Calculated properties

Q: What does r²SCAN give for CaLaPd2Pt6B2 [P6/mmm] (remark: metallic, and in good metals electrons carry most of the heat)?
A: The Pugh's ratio B/G is 2.50, the speed of longitudinal sound waves is 4.48 km s⁻¹, the shear-wave speed cs is 2.29 km s⁻¹, the vm is 2.56 km s⁻¹, the θ_Debye is 301 K and the lower limit of lattice thermal conductivity is 0.78 W/mK.

Task: estimate the r²SCAN result for Ag4Ca3 [R-3, no. 148].
Answer: mean Bader basin volume V_Bader of Ca 14.8 Å^3 and mean Bader basin volume V_Bader of Ag 31.5 Å^3

Task: estimate the r²SCAN result for LiLaZnAs2 [P3m1].
Answer: shortest Zn–As bond length 2.50 Å, shortest Li–As bond length 2.57 Å and shortest La–As bond length 3.03 Å

Q: What does r²SCAN+U+rVV10 give for MnTl2KBr6 [P-1, no. 2]?
A: The electron effective mass m* is 2.10 m₀.

Q: What does HSE06 give for trigonal GeSb4Te7?
A: The calculated Eg^dir is 0.55 eV, the calculated band gap with SOC is 0.09 eV and the calculated minimum vertical band gap in the presence of SOC is 0.09 eV.
In the lab, GeSb4Te7 (amorphous) shows an optical gap of 0.5 eV (film, optical transmission).

Q: What does HSE06 give for C6H8N2O3S [P21/c]?
A: The calculated Eg^dir is 4.43 eV and the calculated band gap with SOC is 4.41 eV.

Q: What does r²SCAN give for Cu5Sc6Ge [Immm, no. 71]?
A: The incompressibility is 95 GPa.

Q: What does r²SCAN give for TaPd3Au4 [C2/m]?
A: The ε′(633 nm) is 4.0 and the imaginary part of the dielectric function at 633 nm is 27.